Relaxed structures from a DFT study of interstitial H at the perfect screw dislocation in InP (F-43m)

They can include metastable forms and reference structures, such as a clean host or a free molecule. Learned potentials proposed many of the starting structures, and made any amorphous part.

The defect in the dipole's cell (HIn288P288, charge +3), relaxed in r2SCAN:
577
Lattice="22.1075 -20.4519 2.0873 21.4886 20.4519 -2.0897 0 0 16.707" pbc="T T T"
In 31.321 10.658 -1.032
P 14.39 9.741 -0.83
P 28.894 9.867 -0.795
In 14.386 7.177 -0.715
In 16.798 10.6 -0.653
P 26.478 6.461 -0.588
P 21.649 9.808 -0.573
In 24.052 10.688 -0.613
P 16.797 13.161 -0.638
In 26.463 14.116 -0.648
P 19.249 6.375 -0.54
In 21.647 7.255 -0.516
P 24.054 13.241 -0.549
In 19.206 14.028 -0.531
In 19.269 3.826 -0.368
P 19.184 16.584 -0.38
In 21.588 17.468 -0.346
P 21.482 20.013 -0.06
In 17.099 0.404 -0.03
In 42.348 0.418 -0.011
In 24.126 0.463 0.008
P 14.771 -0.535 0.055
P 28.866 -0.417 0.064
In 6.029 0.497 0.102
In 21.867 -2.987 0.303
In 14.698 -3.074 0.418
P 5.919 3.034 0.414
In 37.473 3.798 0.428
P 26.744 -3.802 0.451
In 29.159 -2.979 0.579
P 35.048 2.908 0.604
P 12.348 -4.045 0.739
In 8.327 3.841 0.682
In 12.287 -6.559 0.814
P 8.329 6.409 0.789
P 31.634 -7.228 0.876
In 32.567 7.242 0.897
P 10.751 9.766 1.024
P 32.552 9.792 1.016
In 10.745 7.197 1.137
P 9.839 -7.243 1.178
In 34.045 -6.411 1.218
P 30.125 6.495 1.249
In 13.178 10.56 1.239
P 34.009 -3.815 1.295
In 30.036 3.977 1.316
In 27.681 10.725 1.322
P 13.229 2.887 1.382
P 15.613 6.337 1.407
P 18.016 9.763 1.449
P 27.695 13.278 1.409
P 11.156 -0.615 1.525
In 18.017 7.206 1.526
In 25.257 7.307 1.507
P 25.273 9.855 1.468
In 20.421 10.637 1.511
In 15.595 13.984 1.452
P 4.95 -3.781 1.631
In 36.45 -3.052 1.615
In 7.347 -2.874 1.557
In 15.621 3.779 1.584
P 22.864 6.415 1.585
P 20.419 13.192 1.554
In 22.824 14.07 1.554
P 27.687 3.061 1.664
P 22.797 16.621 1.722
P 20.484 2.967 1.756
In 22.868 3.866 1.753
P 36.354 -0.502 2.049
In 13.462 0.381 2.011
P 18.193 -0.468 2.133
P 25.348 -0.417 2.128
In 20.574 0.426 2.099
In 38.778 0.393 2.091
In 2.38 0.456 2.063
In 27.675 0.547 2.103
P 7.247 -0.356 2.164
P 20.804 -17.488 2.386
In 23.211 -16.602 2.402
P 23.097 -3.836 2.416
In 18.275 -3.017 2.4
P 15.88 -3.895 2.533
In 25.49 -2.965 2.489
P 38.674 2.931 2.481
In 4.719 3.871 2.518
P 23.18 -14.048 2.559
In 18.353 -13.242 2.595
In 25.589 -13.184 2.645
In 20.741 -9.82 2.616
P 20.725 -7.263 2.567
In 23.128 -6.396 2.583
P 15.934 -14.106 2.694
P 18.331 -10.689 2.663
P 25.585 -10.62 2.679
P 27.996 -7.189 2.742
In 15.892 -6.447 2.667
In 11.039 -3.017 2.698
In 27.993 -9.759 2.825
P 30.442 -3.77 2.764
P 9.553 3.119 2.841
In 33.861 3.802 2.8
In 13.491 -9.851 2.875
P 13.487 -7.302 2.918
In 30.42 -6.377 2.926
P 33.787 6.35 2.934
In 9.49 0.585 3.091
In 31.333 10.681 3.144
P 35.3 -7.333 3.276
In 8.628 -6.323 3.311
P 31.381 3.108 3.325
P 11.983 6.336 3.274
In 11.986 3.765 3.397
In 28.885 7.325 3.367
P 14.393 9.732 3.364
P 28.906 9.868 3.382
P 8.665 -3.754 3.512
In 32.843 -3.115 3.477
In 14.395 7.173 3.471
In 16.801 10.591 3.528
P 16.806 13.149 3.547
In 26.454 14.108 3.527
P 19.232 6.362 3.637
P 26.487 6.462 3.591
P 21.637 9.803 3.603
In 24.04 10.685 3.565
P 24.045 13.237 3.627
P 37.699 -3.907 3.669
P 16.844 2.921 3.727
In 21.631 7.249 3.662
In 19.212 14.026 3.651
In 40.102 -3.024 3.815
In 3.711 -2.947 3.763
In 19.243 3.808 3.811
In 26.466 3.923 3.757
P 19.192 16.581 3.806
In 21.592 17.471 3.839
P 24.097 3.007 3.858
P 40.042 -0.475 4.11
P 3.541 -0.414 4.139
In 31.098 0.758 4.065
P 21.505 20.017 4.141
P 21.808 -0.443 4.195
P 28.915 -0.412 4.225
In 16.888 0.386 4.155
In 35.349 0.425 4.245
In 42.43 0.423 4.153
In 5.913 0.454 4.234
In 24.17 0.468 4.194
P 14.455 -0.488 4.26
P 24.424 -17.452 4.472
In 19.599 -16.638 4.502
P 19.492 -3.874 4.496
In 21.883 -2.992 4.484
P 26.727 -3.802 4.623
In 14.633 -3.032 4.594
P 5.944 3.015 4.591
In 37.49 3.804 4.625
P 19.559 -14.084 4.669
P 26.799 -14.025 4.74
In 21.97 -13.21 4.656
P 21.953 -10.652 4.707
P 17.113 -7.3 4.74
P 24.35 -7.226 4.691
In 19.516 -6.428 4.653
In 14.731 -13.267 4.822
In 17.124 -9.852 4.767
In 24.363 -9.79 4.754
In 26.757 -6.374 4.799
In 29.137 -2.986 4.765
P 33.05 -0.667 4.75
P 35.072 2.916 4.817
In 29.209 -13.184 4.93
P 14.714 -10.722 4.92
P 29.206 -10.624 4.928
P 12.193 -3.776 4.889
In 8.326 3.955 4.902
In 12.231 -6.365 4.984
P 8.313 6.488 4.978
P 31.638 -7.267 5.05
In 32.571 7.238 5.072
In 31.63 -9.837 5.16
P 10.752 9.772 5.203
P 32.55 9.789 5.188
In 10.752 7.208 5.311
P 9.833 -7.212 5.358
In 34.095 -6.604 5.371
P 34.174 -4.068 5.427
P 30.135 6.464 5.42
In 13.183 10.544 5.443
In 30.075 3.941 5.504
In 27.672 10.713 5.493
P 13.21 2.824 5.597
P 15.603 6.312 5.596
P 18.013 9.755 5.633
P 25.265 9.848 5.642
P 27.676 13.261 5.587
In 15.602 13.963 5.638
In 7.366 -2.919 5.71
In 18.007 7.195 5.708
In 25.252 7.301 5.681
In 20.418 10.635 5.692
P 20.422 13.192 5.737
In 22.828 14.076 5.734
P 4.952 -3.794 5.805
In 36.535 -3.087 5.783
P 27.711 3.039 5.843
In 15.605 3.748 5.778
P 22.859 6.412 5.757
P 20.482 2.966 5.925
In 22.865 3.864 5.923
P 22.808 16.629 5.904
In 9.461 0.549 6.041
P 18.196 -0.478 6.226
P 36.595 -0.545 6.194
In 20.572 0.422 6.231
P 7.119 -0.415 6.293
P 25.376 -0.418 6.321
In 38.939 0.401 6.253
In 2.404 0.459 6.28
In 27.72 0.517 6.296
In 13.35 0.343 6.444
P 20.815 -17.487 6.563
In 23.217 -16.604 6.576
P 23.099 -3.835 6.602
In 18.263 -3.022 6.558
P 23.184 -14.05 6.736
P 15.87 -3.907 6.665
In 25.494 -2.969 6.675
P 38.704 2.924 6.662
In 4.721 3.872 6.67
In 18.356 -13.236 6.777
In 25.592 -13.185 6.824
P 18.332 -10.683 6.849
In 20.743 -9.817 6.797
P 20.726 -7.26 6.751
In 15.89 -6.459 6.826
In 23.13 -6.395 6.764
P 15.94 -14.102 6.889
P 25.577 -10.626 6.854
P 27.98 -7.224 6.91
P 30.414 -3.844 6.908
In 13.487 -9.853 7.013
In 27.99 -9.79 6.997
P 13.476 -7.302 7.014
P 33.086 -0.73 6.981
P 9.541 2.983 6.972
In 33.832 3.808 6.992
In 30.4 -6.424 7.093
In 11.042 -3.127 7.13
P 33.78 6.358 7.118
In 31.318 10.656 7.32
In 32.867 -3.267 7.424
P 11.967 6.335 7.45
P 35.307 -7.358 7.5
In 8.604 -6.346 7.501
In 28.878 7.308 7.534
P 28.895 9.85 7.549
P 11.149 -0.613 7.616
P 31.372 3.065 7.551
In 11.937 3.769 7.551
P 14.393 9.721 7.562
P 8.613 -3.792 7.725
In 14.387 7.162 7.656
In 16.8 10.585 7.715
In 24.046 10.692 7.741
P 16.804 13.144 7.741
In 26.458 14.12 7.706
P 19.243 6.377 7.816
P 26.48 6.447 7.759
In 21.641 7.258 7.838
P 21.643 9.81 7.782
P 24.049 13.244 7.807
In 19.209 14.02 7.835
P 37.716 -3.934 7.871
In 3.723 -2.93 7.938
P 16.878 2.932 7.91
In 26.462 3.906 7.921
In 40.108 -3.033 8.004
In 31.195 0.592 7.976
P 24.087 3.001 8.028
In 19.264 3.828 7.985
P 19.191 16.574 7.997
In 21.59 17.466 8.021
In 35.26 0.335 8.219
P 40.069 -0.488 8.322
P 3.629 -0.395 8.336
In 17.094 0.406 8.324
P 21.5 20.01 8.33
P 14.767 -0.535 8.409
P 21.764 -0.438 8.368
P 28.972 -0.431 8.438
In 42.438 0.424 8.35
In 24.14 0.461 8.364
In 6.03 0.499 8.459
P 24.426 -17.447 8.652
In 19.618 -16.629 8.685
P 19.471 -3.866 8.67
In 21.867 -2.987 8.659
P 19.567 -14.08 8.846
In 21.976 -13.209 8.832
In 19.503 -6.422 8.83
P 26.742 -3.81 8.793
In 14.696 -3.074 8.773
P 5.92 3.037 8.769
In 37.447 3.753 8.789
P 26.804 -14.023 8.918
P 21.958 -10.653 8.884
In 17.111 -9.844 8.947
In 24.366 -9.791 8.933
P 17.096 -7.288 8.92
P 24.354 -7.229 8.868
In 29.16 -3.001 8.927
In 14.719 -13.244 9.006
In 26.761 -6.379 8.97
P 35.027 2.827 8.97
In 8.329 3.843 9.037
In 29.206 -13.165 9.141
P 14.69 -10.689 9.097
P 29.207 -10.609 9.118
P 12.346 -4.046 9.093
P 8.329 6.412 9.144
P 31.634 -7.256 9.227
In 12.285 -6.56 9.169
In 31.635 -9.827 9.342
In 32.555 7.246 9.253
P 10.749 9.771 9.383
P 32.548 9.796 9.369
P 9.836 -7.245 9.529
In 34.067 -6.503 9.539
In 10.746 7.202 9.494
P 34.086 -3.949 9.563
P 30.121 6.474 9.589
In 13.169 10.581 9.616
P 13.228 2.888 9.74
In 30.061 3.947 9.665
In 27.681 10.722 9.663
P 15.613 6.337 9.779
P 18.017 9.761 9.818
P 25.274 9.851 9.815
P 27.695 13.275 9.756
In 15.585 13.991 9.815
In 36.486 -3.076 9.934
In 7.344 -2.872 9.913
P 11.153 -0.614 9.878
In 15.62 3.779 9.946
P 22.863 6.413 9.933
In 18.017 7.204 9.888
In 25.257 7.302 9.852
In 20.422 10.636 9.873
P 20.418 13.19 9.921
In 22.823 14.069 9.914
P 4.946 -3.778 9.989
P 27.7 3.038 10.011
P 20.482 2.965 10.105
In 22.866 3.864 10.098
P 22.794 16.619 10.089
P 36.452 -0.533 10.295
In 13.459 0.382 10.366
In 20.57 0.424 10.445
In 38.834 0.376 10.402
In 2.392 0.457 10.434
P 18.191 -0.47 10.483
P 7.244 -0.354 10.523
P 25.371 -0.424 10.475
In 27.711 0.516 10.453
P 20.825 -17.485 10.746
In 23.225 -16.596 10.759
P 23.1 -3.839 10.768
In 18.275 -3.018 10.754
In 25.498 -2.974 10.838
P 38.678 2.91 10.832
P 23.185 -14.043 10.916
P 20.723 -7.267 10.92
In 23.127 -6.399 10.936
P 15.88 -3.895 10.887
In 4.726 3.877 10.875
In 18.341 -13.256 10.951
In 25.593 -13.183 11.001
P 18.326 -10.699 11.018
P 25.583 -10.621 11.033
In 20.736 -9.826 10.97
In 15.891 -6.448 11.021
P 33.02 -0.462 11.049
P 15.925 -14.139 11.052
P 27.99 -7.199 11.089
P 30.421 -3.803 11.08
In 11.038 -3.016 11.051
In 33.795 3.796 11.145
In 13.488 -9.851 11.23
In 27.99 -9.763 11.177
P 9.555 3.124 11.197
P 13.486 -7.303 11.272
In 30.413 -6.384 11.268
P 33.775 6.35 11.283
In 9.489 0.588 11.446
In 32.82 -2.964 11.529
In 31.33 10.685 11.495
P 11.984 6.344 11.632
P 35.282 -7.309 11.661
In 8.627 -6.323 11.662
P 31.323 3.152 11.738
In 28.882 7.332 11.702
P 14.385 9.76 11.738
P 28.903 9.874 11.725
In 11.988 3.772 11.754
In 14.391 7.194 11.835
P 8.665 -3.755 11.864
P 26.486 6.459 11.934
In 16.798 10.605 11.89
In 24.047 10.68 11.916
P 16.792 13.165 11.915
In 26.459 14.104 11.878
P 37.669 -3.901 12.043
In 31.096 0.675 12.008
P 19.238 6.359 11.993
In 21.637 7.245 12.015
P 21.644 9.798 11.958
P 24.051 13.231 11.98
In 19.201 14.031 12.013
In 3.708 -2.947 12.124
P 16.848 2.918 12.082
In 26.461 3.918 12.085
In 40.076 -3.03 12.178
P 24.092 3.004 12.202
In 19.247 3.804 12.164
P 19.168 16.586 12.173
In 21.572 17.47 12.2
In 35.122 0.373 12.343
P 40.005 -0.481 12.482
P 3.542 -0.415 12.512
P 21.801 -0.449 12.539
In 16.888 0.383 12.508
In 42.399 0.417 12.525
In 24.161 0.464 12.526
P 21.474 20.014 12.513
P 14.455 -0.487 12.613
P 28.936 -0.402 12.617
In 5.914 0.457 12.597
P 24.432 -17.449 12.831
P 19.494 -3.878 12.849
In 21.886 -2.996 12.836
In 19.596 -16.641 12.854
In 14.633 -3.031 12.948
P 5.948 3.019 12.948
P 19.558 -14.088 13.023
In 21.968 -13.212 13.01
P 24.35 -7.227 13.044
In 19.515 -6.432 13.006
P 26.736 -3.804 12.974
In 37.443 3.765 12.96
P 26.806 -14.018 13.095
P 21.951 -10.654 13.061
In 17.121 -9.858 13.12
In 24.362 -9.79 13.108
P 17.112 -7.305 13.093
In 26.758 -6.374 13.147
In 29.147 -2.973 13.083
P 35.02 2.86 13.13
In 14.72 -13.278 13.172
P 12.193 -3.775 13.241
In 29.214 -13.171 13.285
P 14.711 -10.73 13.272
P 29.213 -10.609 13.282
In 12.231 -6.363 13.337
In 8.329 3.964 13.258
P 8.319 6.499 13.333
P 31.632 -7.233 13.401
In 32.557 7.247 13.418
In 31.636 -9.806 13.514
P 32.549 9.798 13.54
P 10.751 9.799 13.556
P 9.833 -7.208 13.71
In 34.049 -6.419 13.691
P 34.042 -3.842 13.677
In 10.756 7.229 13.665
In 30.026 3.998 13.829
P 30.112 6.516 13.775
In 13.16 10.639 13.786
In 27.677 10.711 13.844
P 15.608 6.313 13.946
P 27.68 13.26 13.939
P 13.213 2.826 13.95
In 25.257 7.298 14.029
P 18.018 9.756 13.984
P 25.27 9.846 13.994
In 20.424 10.634 14.044
In 15.57 14.015 13.987
In 36.448 -3.028 14.118
In 7.369 -2.919 14.063
In 15.608 3.749 14.131
P 22.865 6.409 14.11
In 18.012 7.196 14.061
P 20.426 13.191 14.088
In 22.832 14.072 14.085
P 4.957 -3.798 14.158
P 27.682 3.063 14.193
P 20.484 2.963 14.277
In 22.868 3.861 14.272
P 22.81 16.625 14.251
In 9.466 0.552 14.395
P 36.35 -0.473 14.451
P 18.197 -0.481 14.577
P 7.126 -0.415 14.649
H 33.124 -0.21 14.61
In 20.572 0.419 14.579
In 38.77 0.385 14.566
In 2.38 0.456 14.644
In 27.662 0.543 14.609
P 25.34 -0.42 14.662
In 13.353 0.345 14.799
P 20.81 -17.49 14.916
In 23.213 -16.606 14.93
In 18.264 -3.024 14.91
P 15.871 -3.908 15.017
P 23.104 -3.837 14.957
In 25.5 -2.968 15.022
P 38.673 2.919 15.003
In 4.718 3.873 15.025
P 23.184 -14.051 15.089
In 18.339 -13.251 15.128
P 20.725 -7.265 15.105
In 23.13 -6.397 15.118
P 15.923 -14.13 15.234
In 25.592 -13.182 15.178
P 18.326 -10.695 15.202
P 25.58 -10.623 15.208
In 20.737 -9.823 15.151
In 15.89 -6.459 15.178
P 27.981 -7.213 15.266
P 30.397 -3.812 15.263
P 9.544 2.986 15.324
In 33.834 3.811 15.299
In 13.486 -9.85 15.362
In 27.993 -9.781 15.35
P 13.477 -7.3 15.366
In 30.397 -6.396 15.446
In 11.044 -3.125 15.483
P 33.776 6.361 15.459
P 35.251 -7.235 15.837
In 32.825 -3.164 15.781
P 11.969 6.341 15.798
In 8.607 -6.345 15.855
P 31.339 3.185 15.875
In 11.939 3.774 15.902
In 28.874 7.33 15.897
P 11.152 -0.612 15.97
P 33.021 -0.594 15.975
P 8.616 -3.792 16.078
P 37.644 -3.873 16.215
In 3.724 -2.935 16.288
In 30.961 0.78 16.293
P 16.883 2.929 16.261
In 26.446 3.923 16.274
In 40.059 -3.015 16.357
P 24.08 3.003 16.385
P 39.941 -0.467 16.659
P 3.628 -0.399 16.684
P 21.753 -0.439 16.722
In 35.306 0.431 16.657
P 24.421 -17.448 17.006
In 19.594 -16.64 17.028
P 19.471 -3.866 17.023
P 19.56 -14.088 17.196
In 21.97 -13.213 17.182
P 21.957 -10.656 17.237
P 24.356 -7.227 17.223
In 19.503 -6.422 17.182
P 26.805 -14.021 17.272
In 14.716 -13.243 17.346
In 17.111 -9.844 17.297
In 24.366 -9.79 17.286
P 17.096 -7.288 17.272
In 26.763 -6.373 17.327
P 14.69 -10.688 17.446
In 29.208 -13.157 17.495
P 29.211 -10.598 17.472
In 31.638 -9.806 17.699
